Calculated properties

crystal	symmetry	case	method	remark	result
HfZrV2Te8	P2/m	-	LAK	-	total magnetic moment per atom 0.21 μB/atom
cotunnite HfO2	Pnma	(001) surface, 13.0 Å film	GGA-PBE	-	VBM depth below vacuum 7.69 eV
Pb2TeS	P4/mmm	-	GGA-PBEsol	-	mean atomic volume 29.8 Å³ per atom
Sn3SiC4	P-43m	-	PBE0@PBE	-	calculated largest E_g near the Fermi energy 3.046 eV; calculated energy gap between occupied and unoccupied states 3.046 eV
TlAlPAs	P3m1	-	GGA-PBEsol	-	mean atomic volume 24.8 Å³ per atom
Al (001)	-	6.0-Å-thick slab	GGA-PBEsol	-	density of states N(E) averaged over approximately E_F ± 0.2 eV 0.378 states/eV per atom
RhO2	P4_2/mnm	neutral vacant rhodium site, calculated in a cell of 24 atoms	r²SCAN	-	density of states N(E) averaged over approximately E_F ± 0.4 eV 0.662 states/eV per atom
MgZnO2	R3m	neutral Zn vacancy, 28-atom cell	r²SCAN	-	mean outward NN displacement Δr around the defect 0.235 Å; maximum host-atom displacement Δr_max 0.261 Å
CuAu7	Fm-3m	substitutional nickel on the gold site (next to 12 Au), dopant: Ni, 14.3%	r²SCAN	-	density of states N(E) averaged over approximately E_F ± 0.4 eV 0.441 states/eV per atom
HfTi4N5	R-3m	S substituting for N (site 3 of 3), 5% S	r²SCAN	-	lattice parameter along the a axis 3.067 Å; unit-cell parameter c 37.53 Å; average nearest-neighbor distance at the 6-coordinate dopant site 2.381 Å; atomic volume change ΔΩ/Ω_0 2.649 %
PtCoOSe (11-20)	R3m	6.3-Å-thick slab	revPBE	-	VBM depth below vacuum 4.78 eV
MgTe (10-10)	P6_3mc	7.9-Å-thick slab	GGA-PBEsol	-	⟨d_NN⟩ 2.745 Å; geometric slab thickness excluding atomic radii 7.240 Å; shortest interatomic contact 2.681 Å
MoNiSi	-	(110) slab, ~10 Å thick, indexed on the ordered crystal's axes, outermost Mo replaced by Cr	GGA-PBE	-	calculated E_g 0.00 eV
In6PAs5	P3m1	substitutional carbon on the arsenic site (site 2 of 5), 1 out of 20	GGA-PBEsol	-	calculated energy gap between occupied and unoccupied states 0.000 eV
anatase TiO2	I41/amd	neutral O vacancy, 30-atom cell	GGA-PBEsol	doubtful: the moment doesn't fit the electron count, so bands are partly filled on this k-mesh	cell spin magnetic moment 0.883 μB; largest local spin magnetic moment μ_spin 0.083 μB
Ge2STe	Pm	neutral Te vacancy, 32-atom cell, from the pure elements	vdW-DF-cx	doubtful: it includes the strain energy of another functional's geometry	defect formation enthalpy ΔH_f 1.52 eV